Relaxed structures from a DFT study of interstitial O near the interface of amorphous HfO2 on amorphous InGa3Zn2O8

They can include metastable forms and reference structures, such as a clean host or a free molecule. Learned potentials proposed many of the starting structures, and made any amorphous part.

A periodic cell (Ga30Hf40In10O161Zn20, charge -2), relaxed in r2SCAN:
261
Lattice="11 0 0 0 11 0 0 0 25.96" pbc="T T T"
O 6.323 8.374 0.026
Ga 0.893 4.842 0.195
O 0.671 1.329 0.365
Ga 1.841 9.338 0.556
O 4.542 5.742 0.741
O 4.296 10.971 0.662
O 0.577 8.02 0.81
O 3.477 8.443 0.919
Zn 4.792 1.869 1
O 10.294 5.816 0.953
In 9.769 2.43 1.099
O 7.716 9.954 1.341
Zn 7.309 0.844 1.726
O 1.855 5.49 1.684
O 7.2 5.843 1.727
Zn 7.103 7.955 1.817
In 9.809 9.804 1.838
O 1.055 10.347 1.926
Ga 1.422 1.271 2.137
O 6.262 2.586 2.129
Zn 5.755 4.54 2.132
Ga 4.527 9.752 2.096
O 3.177 2.006 2.176
Ga 0.525 6.75 2.277
O 9.064 7.766 2.332
O 0.606 3.011 2.39
O 9.379 0.85 2.471
In 3.489 6.747 2.482
O 8.912 3.698 2.562
Ga 8.912 5.583 2.551
Zn 2.647 3.817 2.703
O 5.256 8.057 2.872
O 5.777 0.035 2.98
O 1.717 7.842 3.154
O 4.258 4.869 3.366
O 3.354 10.136 3.464
Zn 7.605 2.79 3.65
O 10.608 5.764 3.562
Zn 4.043 0.97 3.725
Ga 1.515 9.647 3.748
Ga 0.186 4.039 3.916
O 10.341 9.623 3.965
O 1.21 0.727 4.064
O 8.186 6.044 4.291
In 10.117 0.767 4.521
In 9.101 7.934 4.503
Ga 6.758 10.631 4.467
O 1.922 4.258 4.553
Ga 5.483 7.854 4.734
O 7.136 8.867 4.668
O 8.024 0.979 4.894
O 3.478 6.865 4.85
O 10.278 2.918 5.05
O 6.562 3.574 5.006
Ga 3.49 5.026 5.164
O 3.667 1.956 5.262
Ga 7.229 5.157 5.551
O 1.672 9.295 5.601
O 5.9 6.397 5.727
O 5.871 0.22 5.957
In 1.922 1.194 6.079
Zn 5.077 2.877 6.125
Ga 2.783 7.973 6.139
O 4.593 8.641 6.318
O 9.823 7.854 6.43
O 10.864 0.276 6.518
Ga 7.486 1.076 6.767
Ga 10.473 3.33 6.847
O 4.093 4.496 6.824
Zn 0.106 9.254 6.754
Ga 4.786 10.312 7.121
O 7.982 5.092 7.24
O 10.58 5.107 7.189
O 3.103 0.005 7.439
O 1.067 2.571 7.403
O 9.079 2.247 7.535
O 6.324 2.314 7.51
Zn 5.687 7.16 7.464
Ga 9.158 6.553 7.581
O 2.052 7.329 7.687
O 8.382 10.673 7.651
O 7.486 7.549 8.103
Ga 9.966 0.566 8.17
Zn 0.929 5.789 8.273
O 5.906 10.184 8.527
In 7.701 3.567 8.717
Ga 7.539 9.294 8.727
O 0.493 9.831 8.656
Ga 4.183 4.646 8.771
O 4.55 6.58 8.903
Zn 5.323 1.607 9.047
Ga 2.327 10.405 9.029
O 10.277 6.867 9.136
Zn 1.815 2.554 9.171
O 3.759 2.898 9.182
Ga 2.807 7.325 9.473
O 3.491 9.053 9.502
O 5.981 4.528 9.628
O 2.346 5.424 9.621
O 9.856 0.922 9.969
O 7.052 1.951 9.991
Ga 10.766 8.707 9.995
O 8.957 9.184 9.983
O 1.906 0.791 10.092
O 4.43 0.453 10.22
O 8.974 4.159 10.273
In 6.257 6.483 10.345
O 6.406 8.661 10.466
O 0.763 3.209 10.624
Ga 9.601 5.846 10.585
Ga 4.896 9.748 10.597
O 1.357 7.898 10.652
Ga 8.257 0.926 10.921
O 8.162 6.779 11.136
Zn 0.438 0.47 11.174
Ga 1.692 4.631 11.349
In 3.694 1.803 11.586
Zn 6.651 3.079 11.633
Ga 7.969 8.677 11.587
O 0.023 5.519 11.676
O 3.383 3.919 11.8
O 10.927 9.602 11.85
O 4.892 6.674 11.912
In 10.042 3.213 11.999
O 7.919 10.54 12.063
O 8.239 2.123 12.384
O 4.503 9.515 12.382
O 5.607 1.51 12.466
Ga 1.019 8.123 12.555
O 10.723 1.26 12.746
Ga 4.495 5.075 12.663
O 2.083 6.439 12.945
O 2.504 0.957 13.041
O 6.097 4.243 13.012
Zn 9.661 10.609 13.103
Zn 5.599 8.107 13.162
O 1.019 3.708 13.282
O 7.51 8.191 13.308
O 10.502 7.464 13.492
O 9.447 4.521 13.644
Zn 3.315 10.257 13.632
Hf 0.201 5.581 13.841
Hf 6.814 1.116 13.991
O 1.967 8.734 14.132
Hf 1.134 1.916 14.171
O 4.241 5.28 14.52
Zn 8.785 7.358 14.485
O 8.553 0.05 14.664
Hf 3.104 6.967 14.739
O 5.103 2.086 15.002
O 4.866 8.022 14.971
O 7.546 2.717 15.071
Hf 5.816 4.02 15.099
O 10.318 2.462 15.227
O 0.416 0.093 15.28
O 5.959 10.678 15.298
O 1.613 5.7 15.371
Hf 9.04 4.086 15.636
O 3.136 10.575 15.551
O 2.301 2.452 15.712
O 7.237 5.339 15.667
O 10.072 5.894 15.673
Hf 9.685 0.797 16.068
O 7.973 8.04 16.114
Hf 1.435 9.561 16.186
Hf 4.508 0.777 16.357
Hf 6.138 8.898 16.378
O 2.607 7.734 16.636
O 10.935 8.117 16.738
O 0.064 3.999 17.109
O 5.417 4.071 17.12
Hf 0.66 6.229 17.054
Hf 1.876 3.112 17.465
O 10.11 10.375 17.523
O 8.435 4.303 17.636
O 5.464 7.308 17.59
O 6.023 1.262 17.695
Hf 6.816 5.679 17.757
Hf 9.1 8.517 17.765
O 4.837 9.877 17.77
O 9.393 1.815 17.867
O 7.439 9.727 17.95
O 3.531 1.899 18.005
O 2.267 5.024 18.042
O 2.139 10.092 17.952
Hf 3.635 8.179 18.411
O 0.979 1.674 18.599
O 8.233 6.874 18.674
Hf 5.344 2.904 18.823
Hf 9.963 3.652 18.819
O 10.744 5.784 18.892
O 1.646 7.603 19.065
Hf 10.141 0.461 19.227
Hf 6.491 0.028 19.283
Hf 2.706 0.463 19.401
O 6.09 4.831 19.463
O 10.114 8.457 19.589
O 3.847 6.567 19.721
O 6.971 2.145 19.855
Hf 1.783 5.704 19.935
O 4.683 0.95 20.06
O 3.337 9.486 20.111
O 0.81 3.89 20.203
O 8.835 4.555 20.231
O 8.427 10.845 20.162
O 0.793 10.795 20.262
O 4.205 3.467 20.438
Hf 9.459 6.508 20.422
O 9.858 2.135 20.453
Hf 0.918 8.79 20.574
O 6.188 9.767 20.969
O 2.385 1.631 21.149
Hf 4.766 5.358 21.149
Hf 7.666 3.293 21.333
O 0.392 6.786 21.304
O 8.072 7.692 21.338
Hf 0.574 2.354 21.491
O 2.669 5.592 21.753
Hf 8.143 9.637 21.83
Hf 4.409 9.049 21.872
Hf 4.248 2.023 22
O 6.645 4.909 22.012
O 5.334 7.191 22.048
O 10.287 9.461 21.984
O 2.311 8.435 22.151
O 6.256 2.147 22.531
O 9.137 5.678 22.454
O 4.243 10.965 22.535
O 4.26 3.978 22.909
O 8.727 2.814 22.987
Hf 7.262 6.672 22.954
O 0.478 3.507 23.102
Hf 1.66 6.761 23.087
O 0.445 0.948 23.22
O 7.256 8.701 23.525
O 8.699 10.771 23.52
Hf 10.696 10.168 23.777
Hf 9.657 4.407 23.908
O 3.184 1.713 24.033
O 0.346 8.203 23.98
O 4.311 8.922 24.029
Hf 7.128 2.19 24.426
O 3.132 6.364 24.413
O 0.336 5.79 24.521
O 5.825 5.957 24.481
Hf 1.283 2.188 24.646
Hf 3.936 10.858 24.563
O 6.09 0.302 24.703
O 8.523 6.516 24.73
Hf 4.169 4.477 24.79
O 1.933 10.27 24.947
O 8.046 3.911 25.107
Hf 7.522 9.96 25.173
O 5.438 2.991 25.41
Hf 4.664 7.448 25.373
Hf 10.216 7.354 25.409
O 10.698 3.489 25.526
O 2.349 3.829 25.462
O 9.63 9.409 25.534
Zn 7.212 5.475 25.831
O 8.241 1.254 25.892

A periodic cell (Ga30Hf40In10O161Zn20, charge -1, net moment 1 μB), relaxed in r2SCAN:
261
Lattice="11 0 0 0 11 0 0 0 25.96" pbc="T T T"
O 6.237 8.425 0.028
Ga 0.846 4.857 0.177
O 0.637 1.347 0.387
Ga 1.793 9.367 0.555
O 4.5 5.75 0.739
O 4.26 10.981 0.662
O 10.262 5.842 0.944
O 0.453 8.114 0.861
O 3.416 8.451 0.918
Zn 4.77 1.876 0.988
In 9.753 2.43 1.105
O 7.707 9.96 1.315
Zn 7.293 0.847 1.705
O 1.814 5.51 1.666
O 7.165 5.842 1.711
Zn 7.063 7.962 1.783
In 9.796 9.786 1.822
O 1.06 10.377 1.95
Ga 1.412 1.285 2.145
O 6.232 2.596 2.128
Zn 5.709 4.55 2.087
Ga 4.493 9.754 2.088
O 3.163 2.018 2.182
Ga 0.497 6.771 2.27
O 8.998 7.76 2.343
O 0.592 3.022 2.404
O 9.36 0.841 2.465
Ga 8.88 5.6 2.537
In 3.462 6.74 2.479
O 8.9 3.712 2.56
Zn 2.611 3.829 2.699
O 5.223 8.051 2.864
O 5.769 0.034 2.962
O 1.709 7.842 3.152
O 4.235 4.855 3.368
O 3.354 10.142 3.488
Zn 7.565 2.827 3.622
O 10.584 5.785 3.559
Zn 4.05 0.986 3.712
Ga 1.514 9.646 3.746
Ga 0.158 4.057 3.915
O 10.323 9.609 3.967
O 1.196 0.732 4.082
O 8.165 6.023 4.298
Ga 6.75 10.619 4.443
In 10.105 0.765 4.504
In 9.066 7.923 4.497
O 1.896 4.251 4.571
Ga 5.464 7.828 4.717
O 7.104 8.853 4.683
O 8.03 0.941 4.906
O 3.462 6.833 4.863
O 10.261 2.924 5.052
O 6.59 3.529 5.067
Ga 3.481 4.989 5.177
O 3.673 1.96 5.264
Ga 7.226 5.139 5.567
O 1.645 9.269 5.603
O 5.886 6.373 5.723
O 5.861 0.225 5.933
In 1.917 1.207 6.054
Ga 2.759 7.949 6.13
Zn 5.086 2.845 6.161
O 4.577 8.619 6.315
O 9.758 7.858 6.445
O 10.847 0.275 6.53
Zn 0.047 9.261 6.703
Ga 7.488 1.056 6.751
Ga 10.464 3.337 6.838
O 4.08 4.454 6.856
Ga 4.769 10.304 7.066
O 10.576 5.107 7.219
O 7.969 5.1 7.27
O 1.064 2.575 7.393
Zn 5.658 7.157 7.438
O 3.084 10.983 7.41
O 6.343 2.276 7.549
O 9.09 2.245 7.551
Ga 9.151 6.544 7.599
O 2.064 7.322 7.705
O 8.362 10.682 7.717
Ga 9.96 0.576 8.179
O 7.436 7.545 8.188
Zn 0.948 5.778 8.282
O 5.859 10.257 8.511
O 0.469 9.784 8.642
In 7.716 3.539 8.735
Ga 4.211 4.581 8.801
Ga 7.497 9.319 8.789
O 4.562 6.556 8.904
Ga 2.266 10.305 8.935
Zn 5.458 1.419 9.061
Zn 1.827 2.542 9.117
O 3.812 2.793 9.225
O 10.272 6.863 9.156
Ga 2.843 7.289 9.468
O 3.497 9.058 9.52
O 6.006 4.51 9.628
O 2.369 5.375 9.629
O 2.049 0.718 10.042
O 9.959 0.922 9.995
Ga 10.768 8.676 10
O 8.97 9.218 10.042
O 7.152 1.913 10.052
In 6.339 6.51 10.234
O 9.046 4.111 10.266
O 6.452 8.72 10.467
O 4.794 0.486 10.551
Ga 9.619 5.819 10.596
O 1.364 7.825 10.628
O 0.987 3.082 10.743
Ga 4.869 9.688 10.664
Ga 8.375 0.878 10.969
O 8.194 6.771 11.143
Zn 0.566 0.486 11.184
In 3.556 1.868 11.385
Ga 1.78 4.64 11.435
Ga 7.997 8.679 11.635
Zn 6.707 2.996 11.668
O 0.002 5.362 11.7
O 3.507 3.942 11.761
O 0.049 9.6 11.835
O 5.022 6.66 11.854
In 10.129 3.182 11.99
O 7.979 10.555 12.177
O 8.306 2.084 12.441
O 4.49 9.335 12.405
Ga 1.084 8.062 12.527
O 5.581 1.453 12.603
Ga 4.644 5.071 12.583
O 10.814 1.272 12.783
O 2.612 0.862 12.921
O 2.105 6.361 12.905
O 6.22 4.215 13.007
Zn 5.67 8.017 13.201
Zn 9.919 10.474 13.191
O 1.212 3.7 13.312
O 7.57 8.15 13.34
O 10.544 7.405 13.424
Zn 3.425 10.218 13.636
O 9.625 4.276 13.794
Hf 0.231 5.527 13.87
Hf 7.175 0.924 14.054
Hf 1.341 1.872 14.102
O 2.021 8.67 14.108
O 4.277 5.284 14.438
Zn 8.853 7.364 14.55
Hf 3.116 6.956 14.739
O 8.768 10.768 14.699
O 5.565 2.142 14.875
O 4.875 7.974 14.978
O 0.492 0.009 15.142
Hf 5.796 4.131 15.073
O 8.237 2.218 15.315
O 6.013 10.679 15.277
O 1.634 5.655 15.407
O 2.771 2.315 15.542
O 3.258 10.543 15.537
O 0.003 2.455 15.6
O 7.373 5.16 15.629
O 10.072 5.956 15.645
Hf 9.198 4.044 15.823
Hf 9.779 0.895 16.043
Hf 1.476 9.553 16.13
Hf 4.477 1 16.174
O 7.903 7.945 16.156
Hf 6.109 8.918 16.416
O 2.615 7.705 16.627
O 10.935 8.163 16.705
O 5.393 4.071 17.06
O 10.948 4.184 17.148
Hf 0.665 6.281 17.092
Hf 1.725 3.05 17.15
O 10.044 10.437 17.464
O 5.883 1.271 17.629
O 5.442 7.26 17.571
O 8.423 4.329 17.729
Hf 9.084 8.55 17.735
Hf 6.837 5.686 17.795
O 9.43 1.895 17.859
O 3.441 1.97 17.927
O 4.87 9.797 17.902
O 7.43 9.754 17.901
O 2.101 10.137 17.895
O 2.182 4.852 18.043
Hf 3.634 8.141 18.423
O 0.959 1.778 18.499
O 8.218 6.906 18.695
Hf 5.24 2.919 18.791
Hf 9.99 3.697 18.926
O 10.73 5.823 18.938
O 1.616 7.559 19.004
Hf 6.371 0.004 19.216
Hf 10.039 0.476 19.202
Hf 2.636 0.535 19.316
O 6.063 4.831 19.443
O 10.104 8.501 19.544
O 3.806 6.526 19.69
O 6.875 2.151 19.796
Hf 1.749 5.655 19.923
O 4.587 0.971 20.004
O 3.213 9.478 20.096
O 8.335 10.856 20.113
O 0.727 10.848 20.187
O 0.701 3.921 20.326
O 8.819 4.589 20.305
O 9.815 2.123 20.444
O 4.166 3.489 20.441
Hf 9.438 6.561 20.454
Hf 0.928 8.822 20.517
O 6.107 9.788 20.922
O 2.329 1.648 21.121
Hf 4.719 5.374 21.171
Hf 7.562 3.303 21.286
O 0.375 6.838 21.289
O 8.021 7.73 21.329
Hf 0.514 2.303 21.521
O 2.63 5.619 21.749
Hf 8.068 9.678 21.798
Hf 4.34 9.079 21.858
O 10.238 9.49 21.942
Hf 4.182 2.04 21.99
O 6.606 4.944 22.004
O 5.268 7.22 22.026
O 2.258 8.475 22.152
O 6.197 2.167 22.51
O 9.11 5.773 22.522
O 4.205 10.991 22.524
O 8.682 2.825 22.914
O 4.214 3.997 22.907
Hf 7.208 6.721 22.964
O 0.456 3.485 23.12
Hf 1.61 6.795 23.074
O 0.405 0.948 23.231
O 7.141 8.759 23.481
O 8.639 10.793 23.488
Hf 10.634 10.168 23.745
Hf 9.65 4.374 23.845
O 3.149 1.732 24.021
O 0.314 8.226 23.982
O 4.247 8.942 24.017
Hf 7.088 2.222 24.404
O 3.07 6.376 24.416
O 0.281 5.804 24.506
O 5.764 5.987 24.471
Hf 3.905 10.878 24.56
O 6.054 0.337 24.704
Hf 1.255 2.185 24.663
Hf 4.122 4.496 24.789
O 8.403 6.702 24.781
O 8.004 3.978 25.015
O 1.903 10.308 24.956
Hf 7.475 9.967 25.148
O 5.408 3.019 25.407
Hf 10.164 7.368 25.396
Hf 4.598 7.472 25.363
O 10.649 3.502 25.521
O 2.307 3.835 25.465
O 9.579 9.439 25.493
Zn 7.181 5.511 25.806
O 8.206 1.318 25.884

A periodic cell (Ga30Hf40In10O161Zn20, charge -1, net moment 1 μB), relaxed in r2SCAN:
261
Lattice="11 0 0 0 11 0 0 0 25.96" pbc="T T T"
O 6.34 8.345 0.021
Ga 0.906 4.826 0.214
O 0.661 1.321 0.373
Ga 1.847 9.333 0.567
O 4.3 10.988 0.671
O 4.544 5.737 0.756
O 0.614 7.992 0.792
O 3.493 8.456 0.924
Zn 4.782 1.887 1.007
O 10.305 5.814 0.953
In 9.746 2.449 1.104
O 7.701 9.951 1.349
Zn 7.298 0.857 1.738
O 1.867 5.498 1.7
O 7.211 5.871 1.718
Zn 7.106 7.966 1.819
In 9.793 9.828 1.846
O 1.044 10.355 1.929
Ga 1.418 1.308 2.127
O 6.239 2.629 2.149
Zn 5.733 4.581 2.096
Ga 4.529 9.788 2.11
O 3.176 2.032 2.194
Ga 0.537 6.768 2.276
O 9.081 7.78 2.337
O 0.6 3.049 2.376
O 9.352 0.872 2.48
In 3.494 6.773 2.492
O 8.897 3.722 2.568
Ga 8.918 5.604 2.551
Zn 2.676 3.846 2.727
O 5.258 8.099 2.872
O 5.786 0.079 3.002
O 1.724 7.874 3.153
O 4.272 4.912 3.398
O 3.359 10.186 3.482
O 10.612 5.798 3.567
Zn 4.068 1.028 3.747
Zn 7.555 2.871 3.658
Ga 1.514 9.691 3.718
Ga 0.196 4.075 3.899
O 10.301 9.671 3.987
O 1.192 0.791 4.051
O 8.187 6.061 4.297
In 10.102 0.821 4.518
In 9.079 7.962 4.493
Ga 6.774 10.689 4.489
O 1.927 4.279 4.572
Ga 5.484 7.928 4.729
O 7.134 8.922 4.676
O 8.036 1.024 4.943
O 3.486 6.919 4.859
O 10.261 2.976 5.037
O 6.6 3.576 5.122
Ga 3.494 5.069 5.198
O 3.71 2.031 5.285
Ga 7.22 5.205 5.568
O 1.597 9.35 5.552
O 5.915 6.473 5.715
O 5.893 0.275 5.986
In 1.899 1.358 6.02
Ga 2.77 8.088 6.064
Zn 5.052 2.973 6.266
O 4.583 8.732 6.322
O 9.704 7.962 6.462
O 10.842 0.394 6.557
Zn 0.016 9.359 6.668
Ga 7.481 1.164 6.791
Ga 10.419 3.44 6.814
O 4.091 4.609 6.882
Ga 4.733 10.428 7.104
O 10.469 5.225 7.158
O 3.007 0.032 7.317
O 1.063 2.77 7.326
O 7.897 5.226 7.3
Zn 5.585 7.175 7.431
O 6.327 2.349 7.611
O 9.097 2.347 7.604
Ga 9.046 6.678 7.615
O 1.99 7.55 7.631
O 8.332 10.804 7.793
Zn 0.866 5.978 8.094
O 7.344 7.706 8.219
Ga 9.977 0.638 8.255
O 0.333 9.866 8.626
O 5.752 10.481 8.615
In 7.673 3.634 8.736
Ga 7.402 9.485 8.847
Ga 2.158 10.418 8.844
O 4.489 6.716 8.938
Zn 1.792 2.69 9.045
Ga 4.17 4.711 8.965
O 3.791 2.878 9.116
Zn 5.464 1.58 9.231
O 10.145 6.945 9.176
O 2.223 5.55 9.404
Ga 2.787 7.474 9.361
O 3.412 9.256 9.541
O 6.034 4.72 9.55
O 1.873 0.871 9.839
Ga 10.659 8.74 9.983
O 10.002 1.047 10.091
O 8.894 9.416 10.108
O 7.183 2.073 10.162
In 6.338 6.717 10.178
O 8.855 4.189 10.454
O 1.3 7.872 10.537
O 6.384 8.915 10.482
Ga 9.53 5.896 10.665
Ga 4.805 9.966 10.673
O 4.721 0.782 10.791
O 1.305 3.229 10.87
Ga 8.371 0.945 10.995
O 3.676 4.486 11.193
Ga 1.858 5.046 11.239
O 8.172 6.95 11.18
Zn 0.668 0.458 11.254
In 3.394 2.268 11.314
O 10.987 5.375 11.618
Zn 7.384 3.523 11.727
Ga 7.915 8.871 11.68
O 0.028 9.602 11.8
O 5.211 6.762 11.901
In 10.428 3.115 12.098
O 7.674 10.734 12.206
Ga 1.097 8.063 12.433
O 4.48 9.485 12.4
O 8.531 2.064 12.514
Ga 4.802 5.109 12.478
O 2.272 0.732 12.554
O 2.015 6.345 12.747
O 0.076 1.228 12.995
O 6.149 4.002 13.023
Zn 5.644 8.153 13.178
O 3.789 2.741 13.336
O 7.556 8.335 13.389
O 1.037 3.685 13.522
O 9.393 4.416 13.528
O 10.567 7.48 13.458
Zn 3.245 10.268 13.546
Zn 10.447 10.316 13.501
Hf 0.146 5.509 13.802
O 2.123 8.666 13.904
Hf 7.524 0.797 14.08
Hf 2.085 2.05 14.192
O 4.195 5.4 14.226
Zn 8.931 7.605 14.493
Hf 3.071 7.006 14.65
O 8.983 10.661 14.768
O 4.854 7.975 14.941
O 5.938 1.875 14.956
Hf 5.059 3.708 14.988
O 3.236 0.377 15.113
O 0.466 10.451 15.145
O 8.711 2.131 15.247
O 6.274 10.438 15.217
O 1.556 5.793 15.282
Hf 8.64 4.168 15.452
O 6.859 4.968 15.523
O 9.972 5.728 15.572
O 3.162 3.099 15.71
O 0.847 1.874 15.879
Hf 10.13 0.853 16.064
Hf 4.878 0.54 16.242
O 7.994 7.781 16.165
Hf 6.171 8.682 16.312
Hf 1.131 9.27 16.531
O 2.59 7.758 16.576
O 10.759 7.834 16.853
Hf 0.508 5.915 16.997
O 0.017 3.899 17.061
O 5.308 3.885 17.106
Hf 1.915 2.936 17.297
O 4.746 9.757 17.356
O 8.408 4.255 17.516
O 10.316 10.264 17.512
O 5.434 7.174 17.563
Hf 6.693 5.49 17.691
O 6.102 1.159 17.752
O 3.545 1.739 17.947
O 9.544 1.692 17.866
Hf 8.983 8.392 17.881
O 2.207 10.067 17.942
O 2.143 4.883 17.989
O 7.37 9.613 18.014
Hf 3.635 8.114 18.373
O 1.067 1.633 18.72
O 8.14 6.749 18.707
Hf 5.297 2.781 18.826
Hf 9.953 3.561 18.773
O 10.709 5.72 18.9
O 1.659 7.619 19.1
Hf 10.261 0.392 19.256
Hf 6.627 0.041 19.398
Hf 2.77 0.426 19.395
O 6.039 4.728 19.408
O 3.807 6.429 19.623
O 10.05 8.36 19.632
O 7.024 2.103 19.881
Hf 1.76 5.659 19.885
O 3.637 9.429 19.999
O 4.748 0.924 20.068
O 8.783 4.447 20.144
O 0.753 3.888 20.239
O 8.53 10.778 20.181
O 0.884 10.65 20.25
O 4.182 3.401 20.444
Hf 9.407 6.38 20.421
O 9.905 2.051 20.46
Hf 0.827 8.682 20.64
O 6.279 9.787 21.044
Hf 4.729 5.301 21.108
O 2.407 1.562 21.173
O 0.354 6.696 21.33
Hf 7.678 3.259 21.374
O 8.104 7.635 21.375
Hf 0.613 2.346 21.483
O 2.66 5.553 21.715
Hf 4.459 9.025 21.85
Hf 8.194 9.581 21.883
Hf 4.247 1.995 22.027
O 6.606 4.869 21.969
O 5.334 7.153 21.996
O 10.316 9.428 22.024
O 2.349 8.382 22.073
O 9.072 5.524 22.397
O 6.257 2.124 22.55
O 4.25 10.933 22.538
O 4.244 3.954 22.91
Hf 7.241 6.614 22.939
O 8.727 2.76 23.029
O 0.487 3.478 23.119
Hf 1.687 6.718 23.074
O 0.459 0.925 23.235
O 7.272 8.65 23.544
O 8.727 10.731 23.554
Hf 10.739 10.153 23.82
Hf 9.664 4.374 23.925
O 3.197 1.689 24.046
O 0.398 8.183 23.981
O 4.31 8.89 24.031
Hf 7.13 2.165 24.447
O 3.153 6.335 24.403
O 0.356 5.763 24.511
O 5.835 5.934 24.484
Hf 3.948 10.83 24.564
O 6.097 0.268 24.704
Hf 1.29 2.174 24.651
O 8.575 6.455 24.675
Hf 4.174 4.458 24.787
O 1.929 10.263 24.956
O 8.058 3.882 25.141
Hf 7.53 9.934 25.181
O 5.443 2.978 25.416
Hf 10.246 7.33 25.398
Hf 4.672 7.435 25.383
O 10.71 3.48 25.541
O 2.361 3.813 25.479
O 9.652 9.38 25.559
Zn 7.247 5.475 25.826
O 8.234 1.236 25.916
